unsupported (100) nanosheet comprising 6 cationic layers of antipolar Pbca-Hf$_{0.5}$Zr$_{0.5}$O$_{2}$, uncapped, 2×1 surface supercell, Hf and Zr each occupying every other cation plane, face indexed on a 10.0 × 5.2 × 5.1 Å lattice | r²SCAN+rVV10 (remark: not checked against measurements) | magnitude of the in-plane cation–anion polar displacement at the film center 0.052 Å | absolute out-of-plane polar displacement of the cations with respect to the anions at mid-film 0.000 Å